Simulation summary

crystal, symmetry, system, functional, remark, result
B on the Ga site at the 180° domain boundary on the (213̄0) plane in wurtzite GaN, -, "IDB*, kink density 1 per 2.5 cells, wall displacement via kink migration, charge 0, wall coverage one defect per 87 Å²", r²SCAN on r²SCAN+rVV10 geometries, not checked against measurements, "barrier to the wall stepping through the defect in the more favorable direction 0.947 eV; E_b (wall step through the defect, harder direction) 0.948 eV; ΔE_barrier for the DW to pass the defect, overall, easier direction 1.405 eV; overall energy barrier for the domain wall to pass the defect, harder direction 1.405 eV; energy barrier for moving the defect-free domain wall over the same wall area 1.135 eV"
CH3N(C)CH2C adsorbed on Ni(111), -, -, rev-vdW-DF2, -, "d_min(C–Ni), adsorbate C to surface Ni 1.82 Å; length of the C–C bond in the adsorbed state 1.51 Å; longest carbon-nitrogen bond length in the adsorbate 1.47 Å"
lutetium-doped tetragonal Hf₀.₅Zr₀.₅O₂ (space group P42/nmc) with Lu on 6.25% of its cation sites and compensating vacancies on 1.56% of its O sites, -, "on a (111) polar-phase template at +2% epitaxial strain, in its own energetically favored orientation, one Hf₁₅Zr₁₅Lu₂O₆₃ quasirandom configuration", LDA, "not checked against measurements; the tetragonal cell is distorted, and is tetragonal only on average", smallest pseudocubic lattice constant 5.070 Å; second-longest pseudocubic lattice parameter 5.074 Å; longest edge of the pseudocubic cell 5.143 Å
"Ti(OMe)4 adsorbed on Si(100)-(2×1), with one Cl on each dimer atom", -, molecularly adsorbed at 0.85 per nm², r²SCAN+rVV10, "not checked against measurements; counts from the monomer, though the vapour can be largely dimers; at best metastable, as a reacted form is lower in r2SCAN+rVV10", "electronic adsorption energy ΔE_ads, exothermic negative -0.52 eV"
the reaction CH3C(C)CCH3* → CH3C(C)CCH2* + H* on Ru(0001), -, -, r²SCAN+rVV10//rev-vdW-DF2, the same calculation in rev-vdW-DF2 missed its lab check, energy barrier for the surface reaction from the adsorbed initial state 0.35 eV
gas-phase dissociative ionization e⁻ + GeHMe → GeH⁺ + CH3 + 2 e⁻, -, -, PBE0-D3(BJ)//ωB97X-D3(BJ), not checked against measurements, 0 K thermochemical threshold energy 10.49 eV
hexagonal MoSi₂, -, "Cu interstitial, chemical potentials referenced to the elemental phases", rev-vdW-DF2 with HSE06 band edges, an unsure finite-size correction; a lower state may be missing; not checked against measurements, formation energy with the Fermi level at midgap 4.14 eV; most stable charge state with the Fermi level at midgap 1 e
reaction MoFCl(g) → MoF(g) + Cl(g), -, -, PBE0-D3(BJ)//ωB97X-D3(BJ), not checked against measurements, BDE at 0 K 4.04 eV
hexagonal TaN, P6̄m2, "neutral N-site vacancy, N chemical potential set to that of the pure element", RPBE on rescaled r²SCAN geometries, not checked against measurements, defect formation enthalpy ΔH_f 4.2 eV
amorphous HfO₂ with 6.7 OH/nm², -, "reaction O-[C5H13O2Si]* + HfCp(NMe2)3 → O-Hf(C5H5)(NMe2)2* + [C5H13O2Si]NMe2* (HfCp(NMe2)3 = (cyclopentadienyl)tris(dimethylamido)hafnium) at a full inhibitor layer of trimethoxy(propyl)silane (bound by Si(nPr)(OMe)3 + H* → SiC5H13O2* + CH4O; 2.5 per nm²), less one molecule per cell,, at a gas pressure of 10 Pa, in a 1.19 nm² simulation cell", transition-state theory on rev-vdW-DF2//r²SCAN+rVV10, not checked against measurements; a higher saddle may lie on the way; an unconfirmed saddle; one patch of a glass that a learned potential made; with estimated vibrations, log10(k/s⁻¹) from the adsorbed state at 250 °C -10.5
non-crystalline In-Zn oxide of metal composition In:Zn = 1:3, -, "Zn atom (bonded to 4 O; 3.11 Å from the defect) at an O vacancy holding two H (charge 0; as two H on metals; the missing O was bonded to 1 In and 3 Zn; nearest metals Zn at 2.1 Å, Zn at 2.1 Å, Zn at 2.3 Å, In at 2.3 Å and Zn at 3.2 Å)", HSE06 on r²SCAN geometries, such values missed their lab check; a learned potential made the glass, ⁶⁷Zn NMR quadrupolar coupling parameter C_Q 40.4 MHz
the third transition state in the aqueous cleavage of the Si-N bond of Si(NH2)2-NH in the ring Si(NH2)2NH(SiH2NH) (a cluster model of silicon nitride) by HF, -, "3 further explicit waters, etchant at 1 mol/L, associative path; at this point: Si-N breaks and H transfer", B3LYP-D4/C-PCM, -, interatomic distance r(Si-N) for the bond to the departing group 2.152 Å; magnitude of the imaginary wavenumber 472 cm^-1
beta-Ga₂O₃, C2/m, "Cl at the O position, 3-coordinated O site shared by two Ga octahedra, 1×10²⁰ defects per cm³ with charge +1, phonon scattering by electrons and holes omitted, orientational average", HSE06 (partly with r²SCAN force constants) + T-matrix and Boltzmann transport, "the same calculation in r2SCAN missed its lab check on dopants that give free carriers; the defect's scattering is probably a little low; probably a little high, from the phonon mesh", reduction in lattice thermal conductivity at 300 K 9.4 %; 1/κ_defective − 1/κ_pristine at 300 K 6.4 m K/kW
substitutional fluorine impurity (F_O) in amorphous In₂O₃, -, "in place of an O atom that was bonded to four In atoms at 2.05, 2.11, 2.20 and 2.23 Å", HISS, a learned potential made the glass; not checked against measurements; one site in one model, "O vacancy filling energy relative to ½F₂ (q = 0 empty, q = +1 filled, E_F at the CBM, negative if exothermic) -4.94 eV; O vacancy filling energy relative to ½F₂ (q = +2 empty, q = +1 filled, E_F at the CBM, negative if exothermic) -5.31 eV"
amorphous InGaZnO₄ with 6.9 OH/nm², -, "reaction O-H* + HfCl4 → O-HfCl3* + HCl (first ligand exchange), A = 1.16 nm² per surface cell", r²SCAN+rVV10, one patch of a glass that a learned potential made, bond distance of the new Hf-O bond in the product state 1.86 Å
4H-SiC, -, "defect pair of a Si-site vacancy and an O interstitial, 4H polytype, charge -1, spin 1/2, on the hexagonal site of Si, about Cs symmetry, nucleus: C with 3 Si at 1.82 to 1.84 Å, with the most spin", HSE06, -, ¹³C hyperfine A-tensor eigenvalue closest to zero 59.8 MHz; A(¹³C) principal value (second largest in magnitude) 59.8 MHz; ¹³C hyperfine tensor eigenvalue with the largest absolute value 244 MHz; core-polarization correction to the ¹³C Fermi-contact hyperfine coupling -70.8 MHz